formula & symmetry & method & result \\
\hline
InPdSb & P4$_2$/mmc & r2SCAN+rVV10 & volumetric mass density 8.47 g cm⁻³; E$_{hull}$ (compound itself excluded from the hull) 45 meV/atom; energy of cohesion 3.69 eV/atom; DOS at the Fermi level 0.32 per eV per atom \\
AlHo$_4$Se$_2$ & Cmcm & r2SCAN+rVV10 & heat of formation -1.26 eV/atom \\